Simulation summary

Calculations on HfZrC2 in P4/mmm with phonons alone in PBEsol, at 300 K yield an electronic mean free path ℓ at T = 300 K of 22.8 nm.

With an independent-particle absorption spectrum (r2SCAN+rVV10, shifted to HSE06's gap), we obtain for InGa2Se3 in C2/m a birefringence at a wavelength of 589 nm of 0.060, a 589 nm refractive index of 2.94 and a computed absorption onset offset E_onset − Eg of 0.17 eV.

Calculations on Li4SrP2 in R-3m with r2SCAN+rVV10 yield a total magnetic moment per atom of 0.00 μB/atom.

With r2SCAN, of the electrons alone, at long wavelengths, we obtain for Al3Na2KF12 in C2 an index of refraction of 1.321 and a double refraction of 0.007.

Calculations on CoYH4 in Cmcm with r²SCAN yield a mean atomic volume of 8.2 Å^3/atom.

With r2SCAN with spin-orbit coupling, by independent particles and with the shift to HSE06's gap, where absorption reaches 1 per μm, we obtain for NaKSb2S4 in C2 (gap: HSE06, wavelength: 589, thickness: 500) (remark: 0.37 eV above the gap) a photon energy at α = 1 × 10⁴ cm⁻¹ including spin-orbit coupling (SOC) of 2.20 eV.

Calculations on Ga3ZnAs4 in P-43m with r²SCAN yield a total magnetic moment per atom of 0.00 μB/atom.

With r²SCAN, we obtain for YSrSi2 in Amm2 a mean atomic volume of 24.5 Å^3/atom.

Experimentally, As2Te3 (monoclinic, C2/m) has a density of 6.25 g/cm³. Calculations on rhombohedral arsenic tritelluride with vdW-DF3-opt2 yield a density ρ of 6.31 g/cm3 and a decomposition energy (negative if stable) of -6 meV per atom.

Calculations on NaLi(BF4)2 in P-4 with r2SCAN+rVV10 yield a computed minimum direct energy gap of 8.55 eV.

Calculations on CaMgGeO4 in Pnma with HSE06 (remark: without LO-TO splitting) yield a highest-frequency Γ mode without LO–TO splitting of 788 1/cm.

With vdW-DF3-opt2, we obtain for GaTeCl in Pnnm a formation enthalpy of -0.77 eV atom⁻¹.

Calculations on BeLiP in P4/nmm (temperature: 300) with Boltzmann equation in r2SCAN yield an orientation-averaged phonon thermal conductivity at 300 K from r²SCAN Boltzmann transport calculations of 9.10 W/(m·K).

Calculations on PbTiS2 in R-3m with r²SCAN (remark: the magnetic order is undecided) yield a total magnetic moment per atom of 0.13 μB/atom.

With r2SCAN+rVV10, we obtain for Pb4Ca2Se3Br6 in P-3m1 a total magnetic moment per atom of 0.00 μB/atom.

With r2SCAN+rVV10, we obtain for Y3LiSiSe6S in P2_1 a total magnetic moment per atom of 0.00 μB/atom.